Simulation summary

crystal & symmetry & case & theory & remark & result \\
\hline
BaZnO$_{2}$ (barium zincate) & Pnma & (100) face, 9.0 Å film & PBEsol+D3(BJ) & doubtful: it includes the strain energy of another functional's geometry & surface energy γ 1.5 J/m² \\
InAu$_{2}$Sb & P$\bar{6}$m2 & (11$\bar{2}$0) face, 4.3 Å film & sX-LDA & doubtful & near-Fermi-level density of states (DOS, window half-width ≈ 0.2 eV) 0.543 states/eV per atom \\
Au$_{2}$Sn$_{3}$ & P6$_{3}$/mmc & - & WC & doubtful & near-Fermi-level density of states (DOS, window half-width ≈ 0.4 eV) 0.395 states/eV per atom \\
Zr4NbCN4 & R3m & neutral N vacancy (site 1 of 4), 30-atom cell, from the pure elements & r2SCAN+D3(BJ) & - & defect formation energy 3.6 eV \\